## CaNi2Ga in P63/mmc, No. 194, (10-10) facet, 10.6 Å film
vdW-DF-cx results
vacuum work function: 3.6 eV

## Mg3Rh2Zn4 in C2/m, No. 12, (100) facet, 4.2 Å film
PBEsol results
vacuum work function: 4.0 eV

## La2PdZn in P21/m, No. 11, (100) facet, 11.1 Å film
r2SCAN+SOC results
vacuum work function: 2.7 eV

## MnCo3Al4 in P4/mmm, (110) surface, 6.0 Å film
WC results
vacuum work function: 4.7 eV

## Y2Pt2In3 in C2/m, No. 12, (001) facet, 13.6 Å film
PBEsol results
vacuum work function: 4.0 eV

## MoPt2Ge3 in Pmc21, No. 26, (010) facet, 9.3 Å film
PBEsol results
vacuum work function: 4.3 eV

## TiNb in I4/mmm, No. 139, (110) facet, 14.7 Å film
r2SCAN results
vacuum work function: 3.4 eV

## SrNiSi3 in I4mm, (100) surface, 6.2 Å film
PBEsol results
vacuum work function: 3.9 eV

## RhPt2Cu8 in C2/m, No. 12, (100) facet, 12.7 Å film
vdW-DF-C09 results
vacuum work function: 5.1 eV

## half-Heusler MgPdSb in F-43m, No. 216, (110) facet, 11.1 Å film
HISS results
vacuum work function: 4.5 eV

## Zr4PdAg in P4/mmm, (110) surface, 9.3 Å film
PBEsol results
vacuum work function: 3.8 eV

## NbRh, (101) surface slab, about 11 Å thick
HSE06 results
vacuum work function: 4.3 eV

## Ti4CoZn3 in P4/mmm, No. 123, (110) facet, 10.7 Å film
SOGGA results
vacuum work function: 4.2 eV

## V3Se4 in C2/m, No. 12, (010) facet, 5.0 Å film
r2SCAN results
remark: not the ground state; doubtful
vacuum work function: 5.2 eV

## TiNi2Cu in P4/mmm, No. 123, (110) facet, 4.3 Å film
r2SCAN results
vacuum work function: 4.5 eV

## IrRhNi2 in I-4m2, No. 119, (100) facet, 3.6 Å film
PBEsol results
vacuum work function: 5.3 eV

## Hf5Se6Te4 in Cm, No. 8, 2D slab, 2 layers
rVV10 results
vacuum work function: 5.0 eV

## Au6Ag2Ge in Cmmm, No. 65, (010) facet, 21.1 Å film
EV93 results
vacuum work function: 4.2 eV

## Mg3ZrCu4 in R-3m, (10-10) surface, 5.1 Å film
PBEsol results
remark: doubtful: the cells may differ in a second way, such as a distortion that only some of them made, so their differences needn't come from the stated change
vacuum work function: 3.5 eV

## Cu7GaSi2 in I4/mmm, No. 139, (100) facet, 5.9 Å film
HSE06 results
remark: doubtful
vacuum work function: 4.5 eV

## YPd2ZnGa2 in P-3m1, No. 164, (10-10) facet, 11.0 Å film
r2SCAN+SOC results
vacuum work function: 4.4 eV

## ScZr2Fe in Pnma, No. 62, (100) facet, 9.4 Å film
r2SCAN results
vacuum work function: 3.4 eV

## Pt3Se4Te2, indium substituting for platinum (next to 3 Se and 3 Te) in a sheet, 1 in 9
r2SCAN results
remark: doubtful
vacuum work function: 5.2 eV

## CoNiSi in Pnma, No. 62, (110) facet, 4.4 Å film
HSE03 results
remark: doubtful
vacuum work function: 4.7 eV